Mg8Mn2Si5 (I4/m) by r²SCAN+rVV10 → calculated direct gap Eg^dir 0.63 eV
K3LiSiO4 (C2) by PBE → calculated direct gap Eg^dir 3.37 eV
ordered KW1.5Mo1.5Te3 (P-6) by HSE06 → calculated direct gap Eg^dir 0.66 eV
CrIrF6 (R-3) by r²SCAN+U → calculated direct gap Eg^dir 2.02 eV
CaMgSn2N4 (R-3m) by HSE06 → calculated direct gap Eg^dir 2.92 eV
LiAl(CO3)2 (C2/c) by HSE06 → calculated direct gap Eg^dir 7.34 eV, crystallographic density Dx 2.83 g/cm^3, formation energy with respect to competing phases 14 meV/atom
K2Li3In3O7 (P31m) by HSE06 → calculated direct gap Eg^dir 3.56 eV
CsAg2TaS4 (Ama2) by HSE06 → calculated direct gap Eg^dir 3.19 eV